Calculated properties

AlCl2* dissociation to AlCl* + Cl* on the RuAl(110) surface exposing both Al and Ru; rev-vdW-DF2; Al-Cl bond length in the transition state (breaking bond) 2.61 Å; rigid-slab imaginary frequency at the first-order saddle point, given as a positive number 66 cm^-1; total net Bader charge of the adsorbed species in the TS geometry 0.32 e; zero-point energy correction to the forward activation energy -0.01 eV